First-principles data

When HfO2: monoclinic HfO2 with 2 Al and 2 H added, and 2 Hf and 1 O removed, in charge state +2, structure 42f2a7 is calculated with r2SCAN meta-GGA, the energy relative to the initial configuration is 0.05 eV. We ran PBEsol on Si: the Si(001) surface with 1 N and 1 H added, and 3 Si removed, structure f1a965 and found that its energy relative to the initial configuration is -0.41 eV. When SiC: 4H-SiC with 3 Si added and 2 C removed, structure f406a5 is calculated with PBEsol, the energy relative to the initial configuration is -1.18 eV. When Cu: the Cu(100) surface with 2 Cu and 1 Si added, structure 3d49b8 is calculated with PBEsol, the energy relative to the initial configuration is -0.81 eV.